Calculated properties

Rb4PtAs2 (R-3m), (11-20) surface, 5.8 Å film | AM05 | density of states within about 0.2 eV of the Fermi level 1.132 states/eV per atom
triclinic LaAu9Zn3 (P-1, No. 2) | HSE06 | density of states within about 0.4 eV of the Fermi level 0.295 states/eV per atom
L12 Ni3Ge (Pm-3m) | PBEsol | energy of formation -0.3 eV/atom; vs lab value: formation enthalpy = -117 kJ/mol
Ca3Co2O6 (R-3c), Mg substituting for Co (site 1 of 2), 1 in 8 | r2SCAN | lattice constant a 9.048 Å | lattice constant c 10.36 Å | mean distance from the doped site to its 6 nearest neighbours 2.106 Å | change in volume per atom 0.076 %
TaNbMoAl9 (Cm), neutral Al vacancy (next to 8 Al, 2 Nb and 2 Ta), 36-atom cell, from the pure elements | PBEsol | defect formation energy 1.5 eV
triclinic Cd5Zn2S7 (P1, No. 1), mercury-on-cadmium substitution (HgCd) (site 5 of 5), 1 in 10 | r2SCAN | substitution energy 1.2 eV
Ba2MgF6 (P-3m1), (10-10) surface, 14.9 Å film | PBEsol | ionization energy 5.9 eV
AsP5 (Cm) | r2SCAN+D3(BJ) | energy of formation 0.0 eV/atom
trigonal LaCu2InO4(11-20) surface (P-3m1, No. 164), 9.0 Å film | HSE06 | computed smallest direct gap 1.863 eV
orthorhombic Pd2P(0 1 0) surface (Cmc2_1, No. 36), 8.3 Å film | MACE-MPA-0 (machine-learned potential) | surface energy 0.7 J/m2
Ti2PdSi2 (P4/mbm), (100) surface, 12.4 Å film | HSE06 | computed band gap 0.0 eV
tetragonal Fe7Ir (I4/mmm, No. 139) | MACE-MPA-0 (machine-learned potential) | shear modulus (Hill average) 86.50 GPa | Young's modulus (Hill average) 226.4 GPa | elastic constant C11 335.1 GPa | elastic constant C12 83.23 GPa | elastic constant C13 166.9 GPa | elastic constant C33 271.1 GPa
Li14P2N6O3 (P-3), neutral N vacancy, 25-atom cell | r2SCAN0 | computed widest gap near the Fermi level 2.115 eV | computed gap between filled and empty levels 1.830 eV | net spin moment of the cell 1 μB | largest spin moment on one atom 0.069 μB
monoclinic Ca5LaN4 (C2/m, No. 12) | PBEsol | volume 20 Å³/atom
Sc4Sn2N (I4/mmm) | BEEF-vdW | density of states within about 0.4 eV of the Fermi level 0.677 states/eV per atom
tetragonal Y4NbN5(1 0 0) surface (I4, No. 79), 11.2 Å film | PET-OMAD-S (machine-learned potential) (remark: doubtful) | surface energy 1.7 J/m2
orthorhombic RbLiAg2Br4 (I222, No. 23), zinc-on-silver substitution (ZnAg), 1 in 8 | r2SCAN | lattice constant a 7.184 Å | lattice constant b 7.685 Å | lattice constant c 8.604 Å | mean distance from the doped site to its 2 nearest neighbours 2.550 Å | change in volume per atom -0.242 %
Mg2SeI2, 2D slab | vdW-DF2 | ionization energy 6.4 eV
CuGaSiSe4 (I-4), neutral Si vacancy, 35-atom cell, from the pure elements | LDA (remark: doubtful: it includes the strain energy of another functional's geometry) | defect formation energy 2.5 eV
monoclinic LiAuS2(1 0 0) surface (C2/m, No. 12), 13.4 Å film | SCAN | computed band gap 0.8 eV
AgGaO2 (Pna21), (100) surface, 5.5 Å film | PBEsol | ionization energy 5.8 eV
tetragonal Sr2Mg5In3 (P-4m2, No. 115), neutral magnesium vacancy (VMg) (site 4 of 4), 30-atom cell, from the pure elements | HSE06 (remark: doubtful: it includes the strain energy of another functional's geometry) | defect formation energy 0.5 eV
tetragonal CaPd4Bi2 (P4_2/mnm, No. 136) | MACE-MPA-0 (machine-learned potential) | volume 21 Å³/atom
orthorhombic La3PdCu3 (Imm2, No. 44), neutral copper vacancy (VCu) (next to 2 Cu), 35-atom cell | r2SCAN | largest shift of a host atom 0.074 Å